Simulation summary

formula; space group; system; functional; N(E) within ~0.4 eV of EF [states/eV per atom]
MgGa12; Im-3; neutral Ga interstitial, 26-atom supercell; DFT-PBEsol; 0.364